Calculated properties

r2SCAN+rVV10 predicts that C₁₆H₉ClO₄ [P1̄] has a main component Vzz of the EFG tensor at Cl of 34.2 ×10²¹ V/m², a Cl quadrupolar asymmetry parameter ηQ of 0.12, a magnitude of the Cl quadrupole coupling constant of 67.6 MHz and a frequency of the uppermost Cl NQR line of 33.9 MHz.
r2SCAN meta-GGA predicts that La6PdCu [I4/mmm] has a main component Vzz of the EFG tensor at Pd of -2.44 ×10²¹ V/m², a Pd quadrupolar asymmetry parameter ηQ of 0.00, a magnitude of the Pd quadrupole coupling constant of 38.9 MHz, a frequency of the uppermost Pd NQR line of 11.7 MHz, a main component Vzz of the EFG tensor at Cu of -2.40 ×10²¹ V/m² and a Cu quadrupolar asymmetry parameter ηQ of 0.00.
r2SCAN meta-GGA gives NiTi2S4 [C2/m] a main component Vzz of the EFG tensor at Ni of -2.21 ×10²¹ V/m², a Ni quadrupolar asymmetry parameter ηQ of 0.96, a magnitude of the Ni quadrupole coupling constant of 8.64 MHz, a frequency of the uppermost Ni NQR line of 4.94 MHz, a main component Vzz of the EFG tensor at Ti of -1.32 ×10²¹ V/m² and a Ti quadrupolar asymmetry parameter ηQ of 0.54.
r2SCAN+rVV10 gives C₁₂H₁₀CdN₂O₄ [I4₁22] a main component Vzz of the EFG tensor at O of -11.3 ×10²¹ V/m², an O quadrupolar asymmetry parameter ηQ of 0.58, a magnitude of the O quadrupole coupling constant of 6.98 MHz and a frequency of the uppermost O NQR line of 1.98 MHz.